Calculated properties

Crystal  Space group  Method  CBM effective mass [m_0]
Li$_2$CeYSe$_4$  P2/m, monoclinic  r2SCAN  0.65
Cu$_4$FeGe$_2$S$_7$  C2, monoclinic  r2SCAN  7.20